{"formula": "bare Rh(111) slab", "case": "surface Rh atom (bonded to H and 9 Rh, and to Si of the adsorbate; 0.1 Å above the adsorbate-free surface's top heavy atom; one of 2 alike) beside reacted SiH3 (split into SiH (on Rh) and 2 × H (on Rh)), at a coverage of 1.01/nm²", "xc": "r2SCAN+rVV10", "remark": "other products may be lower", "rhodium–hydrogen bond length [Å]": 1.79, "min. Rh-Rh bond distance [Å]": 2.68, "d_max(Rh–Rh) [Å]": 2.79, "Rh–Si bond length to the adsorbate [Å]": 2.28}